DFT results

orthorhombic In2AlP3 [Cmc21] / HSEsol / calculated smallest direct gap: 2.29 eV / ρ_calc: 4.16 g cm⁻³ / decomposition energy ΔEd (compound minus competing phases): 3 meV per atom
orthorhombic BaSbBr [Pnma] / r²SCAN / magnetization M: 0.00 Bohr magnetons per atom
Rb3Cu4O8 [P-1], species: CO2 / r²SCAN / −ΔE_rxn for CO2 uptake: 1.43 eV per molecule / gravimetric CO2 uptake in the first step: 10.3 %
defect chalcopyrite cobalt thiogallate / PBEsol+DMFT at 600 K / share of the density of states projected onto magnetic ions at the poorer edge of that gap: 63 %
monoclinic NHS2O4F2 [P21] / r2SCAN+D4 / calculated smallest direct gap: 7.00 eV
LaFeBr [P-3m1] / r2SCAN+rVV10 (remark: the magnetic order is undecided) / largest atomic magnetic moment: 2.45 μB / magnetic polarization J: 0.22 T / magnitude of the spin polarization at the Fermi level: 52 % / energy gain of the FM state over the most stable alternative spin configuration: 0.0 meV per magnetic atom
tetragonal Ag2AuIn5Bi [I-4m2] / r²SCAN / calculated VBM–CBM gap: 0.00 eV
monoclinic RbKPdS6 [C2/m] / r2SCAN+rVV10 / atomic volume: 24.4 Å³ per atom
triclinic KBS2O8 [P1] / r²SCAN / decomposition energy ΔEd (compound minus competing phases): 50 meV per atom
orthorhombic PdPt4Ga3 [Cmmm] / GGA-PBE / bulk modulus B0: 184 GPa
Mn4As2Te [I-4m2] / r2SCAN+rVV10 / ΔEf: -0.41 eV per atom
InOCl [Pmmn] / r2SCAN+rVV10 / valence-band-edge weight projected onto oxygen p orbitals: 86 %
orthorhombic K2RuS2 [Immm] / r²SCAN / magnetization M: 0.00 Bohr magnetons per atom
cubic Co7Ir [Fm-3m] / r²SCAN / largest atomic magnetic moment: 2.02 μB / magnetic polarization J: 1.80 T / magnitude of the spin polarization at the Fermi level: 50 % / energy gain of the FM state over the most stable alternative spin configuration: 142 meV per magnetic atom
tetragonal HgIn2SiTe4 [I-42m] / HSE / calculated VBM–CBM gap: 0.09 eV
hexagonal BaMo3S3 [P63/m] / r²SCAN / ΔEf: -1.08 eV per atom
cubic SrCaPb [F-43m] / mBJ / calculated difference between the lowest direct gap and the fundamental band gap in mBJ: 0.00 eV
cubic CaGd2 [Fd-3m] / GGA-PBE / magnetization M: 0.00 Bohr magnetons per atom
monoclinic BaCaFe4O7 [Cc] / r2SCAN+U / ΔEf: -2.11 eV per atom
TbCl2F [C2/c] / r²SCAN (remark: 4f moments left out) / magnetization M: 0.00 Bohr magnetons per atom
hexagonal K9Au [P63/m] / r²SCAN / atomic volume: 72.2 Å³ per atom
trigonal BaMn2N2 [P-3m1] / r²SCAN / largest atomic magnetic moment: 3.36 μB / magnetic polarization J: 0.00 T / magnitude of the spin polarization at the Fermi level: 0.0 % / energy gain of the FM state over the most stable alternative spin configuration: -502 meV per magnetic atom
monoclinic yttrium sesquitelluride [P21/m] / r2SCAN+rVV10 / calculated smallest direct gap: 0.35 eV
orthorhombic CsMn2F6 [Imma] / r2SCAN+U / ρ_calc: 3.97 g cm⁻³ / decomposition energy ΔEd (compound minus competing phases): -16 meV per atom